A Zn atom (neighbours O at 1.96, 1.97, 2.00 and 2.07 Å; nearest metal Zn at 2.67 Å; 2.36 Å from the defect) at interstitial H (charge +1; as a hydroxyl; nearest metals Zn at 2.4 Å, Zn at 2.4 Å, Zn at 2.5 Å, Zn at 2.5 Å and Zn at 2.7 Å) in amorphous oxide of Ga and Zn in the atomic ratio 1:5 was studied in HSE06 ΔSCF on r2SCAN geometries (remark: not checked against measurements; a learned potential made the glass; without the cell's charged background, about 0.2 eV higher per unit of positive charge), where its ΔBE(Zn 2p) relative to the Zn mean in the defect-free film equals 0.05 eV.